Computed values

r2SCAN predicts that a Zn atom (bonded to 5 O; 2.73 Å from the defect) at an O vacancy holding one H (charge +1; as H on metal; the missing O was bonded to 1 In and 2 Ga; nearest metals Ga at 1.9 Å, Ga at 2.1 Å, In at 2.3 Å, Zn at 2.8 Å and Zn at 3.1 Å) in InGaZnO4 with an amorphous structure (remark: not checked against measurements; a learned potential made the glass; includes a lasting rearrangement of the glass; without the cell's charged background, about 0.2 eV higher per unit of positive charge; with the core hole its sign may differ) has a Zn 1s binding energy shift in the initial-state approximation, relative to the Zn mean in the pristine film of -0.24 eV and a Zn 1s binding energy shift in the initial-state approximation, relative to the same atom without the defect of -0.09 eV.